DFT results

Q: What does r2SCAN meta-GGA give for a regular Si atom (as a self-trapping site) near the interface of HfO2/SiO2 on Si(001) (2.4 Å into the amorphous SiO2 from interface 1, the upper (001) face of Si against SiO2, at a site bonded to 4 O) (remark: one site in one model; shallow levels aren't counted)?
A: The charge state stable for all Fermi levels in the Si band gap is 0.00 e.

Task: estimate the HISS result for an extra oxygen atom in an interstitial position near the (001) Si/SiO2 boundary (atomistic model 2) (2.4 Å into the Si from interface 1, bonded to 2 Si at charge 0) (remark: one site in one model; shallow levels aren't counted).
Answer: charge state stable for all Fermi levels in the Si band gap 0.00 e